compound; symmetry; system; theory; theoretical energy band gap [eV]
CdHgTe2; Pmc21; (110) surface, 8.0 Å film; PBEsol+D3(BJ); 1.14